According to PBE0-D3(BJ)/SMD//B3LYP-D4, Ge–Si bond cleavage in Ge(SiH3)(OH)2-SiH3 (a cluster model of SiGe) by OH⁻ in aqueous solution (6 further explicit waters, etchant at 1 mol/L, associative path) (remark: this method missed its lab check) has a relative Gibbs energy of the post-reaction complex (25 °C, separated reactants as zero) of -15.9 kJ mol⁻¹.
At the r²SCAN on HSE06 geometries level, the complex formed by Si at the Al position and Ti at the Al position (SiAl–TiAl) in wurtzite AlN (charge +1, spin 1/2, about C1 symmetry, nucleus: Al with 4 N at 1.88 to 1.90 Å, 3.02 Å from the atom with the most spin) (remark: the sign means little, as η is near 1) shows a ²⁷Al CQ of 2.59 MHz.
According to rev-vdW-DF2, the reaction Mo(cyclo[CCHCHCHCH])(Cp)* → Mo(Cp)* + cyclo[CCHCHCHCH]* on Mo/N-terminated β-Mo2N(001) (remark: this method puts whole depositions too far uphill; an adsorbate's ring lies on the surface, and has nearly left its metal) has a ΔE_rxn (species adsorbed separately) of 0.40 eV.
According to CCSD(T)//ωB97X-D3(BJ), the gas-phase dissociative electron attachment e⁻ + MoCpCl2 → MoCl2 + Cp⁻ (remark: not checked against measurements) has a thermodynamic threshold energy at 0 K of 2.14 eV.